{"compound": "ordered Sn0.5Ge0.5O", "space_group": "P4/nmm", "system": "with -0.75% equibiaxial strain applied parallel to (001)", "method": "rev-vdW-DF2", "lattice constant a [Å]": 3.701, "c lattice constant [Å]": 9.265}
{"compound": "TaAl", "system": "(110)-oriented slab, approx. thickness: 12 Å, orientation: {100} (parent cubic basis), substitution: Co for outermost Al", "method": "GGA-PBEsol", "average nearest-neighbor distance ⟨dNN⟩ [Å]": 2.635, "thickness t measured between outermost atomic centres [Å]": 9.756, "nearest-neighbor distance between a substituted site and the rest of the film [Å]": 2.461}
{"compound": "HfZrS3Se", "space_group": "P3m1", "system": "Te at the S position (site 3 of 3), 1-in-12 replacement", "method": "HSE06@PBE", "calculated maximum bandgap in the neighbourhood of the Fermi energy [eV]": 0.926, "calculated electronic gap between occupied and empty levels [eV]": 0.926}
{"compound": "(111) Sn surface", "space_group": "Fm-3m", "system": "5.6 Å thick film", "method": "GGA-PBEsol", "surface energy γ [J/m²]": 0.32, "experiment": "Sn (I41/amd): mean surface energy = 0.68 J/m² (at the melting point)"}
{"compound": "InSn", "space_group": "Pm-3m", "method": "r²SCAN", "remark": "doubtful", "DOS within ~0.4 eV of EF [states/eV per atom]": 0.531, "enthalpy of mixing ΔH_mix with respect to pure Im-3m indium and Im-3m tin [meV per atom]": 6.618}
{"compound": "ordered In0.5Ga0.5Te", "space_group": "R-3m", "system": "Cd at the In position, 1-in-7 replacement", "method": "SevenNet-0 (machine-learned potential)", "substitution energy E_sub [eV]": 0.01}
{"compound": "ordered Si0.5Sn0.125Ge0.375", "space_group": "P-43m", "method": "PET-OMat-S (machine-learned potential)", "average volume per atom [Å³/atom]": 23.4}
{"compound": "Zn3S2Se", "space_group": "P3m1", "system": "Cd at the Zn position (site 6 of 6), 1-in-18 replacement", "method": "GGA-PBEsol", "calculated maximum bandgap in the neighbourhood of the Fermi energy [eV]": 1.322, "calculated electronic gap between occupied and empty levels [eV]": 1.322}
{"compound": "BaCo2P2O8", "space_group": "R-3", "method": "GGA-PBE", "maximum spin magnetic moment on a single atom [μ_B]": 2.599}
{"compound": "beta-Ge3N4", "space_group": "P63/m", "system": "C at the N position (site 1 of 2), 1-in-16 replacement", "method": "HSE06@PBE", "remark": "doubtful", "calculated maximum bandgap in the neighbourhood of the Fermi energy [eV]": 2.041}
{"compound": "HfTa3Se5O3", "space_group": "Pmm2", "method": "LDA", "DOS within ~0.4 eV of EF [states/eV per atom]": 0.292}
{"compound": "Pb4SeS3", "space_group": "Pm-3m", "method": "MACE-MPA-0 (machine-learned potential)", "average volume per atom [Å³/atom]": 28.1}
{"compound": "ordered Sc0.5Al0.5N", "space_group": "I41/amd", "method": "LAK", "remark": "doubtful: it includes the strain energy of another functional's geometry", "formation enthalpy [eV per atom]": -1.59}
{"compound": "(100) HfZrC surface", "space_group": "Pmn21", "system": "8.3 Å thick film", "method": "GGA-PBEsol", "remark": "doubtful: it includes the strain energy of another functional's geometry", "surface energy γ [J/m²]": 2.68}
{"compound": "(100) Ta5NbC6 surface", "space_group": "C2/m", "system": "4.7 Å thick film", "method": "GGA-PBEsol", "workfunction [eV]": 4.26}
{"compound": "In2GaAsSb2", "space_group": "Imm2", "method": "GGA-PBE", "formation enthalpy [eV per atom]": -0.15}
{"compound": "MgZnO2", "space_group": "P4/mmm", "method": "GGA-PBE", "formation enthalpy [eV per atom]": -1.99}
{"compound": "(11-20) Si3C surface", "space_group": "R3m", "system": "16.5 Å thick film", "method": "GGA-PBE", "calculated band-gap energy [eV]": 0.00}
{"compound": "(101) W2B surface", "space_group": "I4/mcm", "system": "9.0 Å thick film", "method": "LDA", "remark": "doubtful: it includes the strain energy of another functional's geometry", "surface energy γ [J/m²]": 3.94}
{"compound": "CoNiF4", "space_group": "Cmmm", "method": "GGA-PBE", "average volume per atom [Å³/atom]": 11.8}
{"compound": "NbOI2", "space_group": "P1", "system": "neutral Nb vacancy, 32-atom supercell", "method": "PBE+D3(BJ)", "average outward relaxation of the first-neighbor shell around the defect [Å]": 0.126, "largest displacement magnitude among host-lattice atoms [Å]": 0.465}
{"compound": "H5As3O10", "space_group": "P-1", "system": "sheet, 2 layers", "method": "HSE06@PBE", "E_vac − E_VBM [eV]": 8.85}
{"compound": "Ga2Al3P2As3", "space_group": "Cm", "method": "PBE+D3(BJ)", "orientationally averaged effective hole mass (harmonic average) [m0]": 0.213}
{"compound": "Ti2InN3", "space_group": "P-3m1", "method": "SevenNet-0 (machine-learned potential)", "c44 [GPa]": 108.1}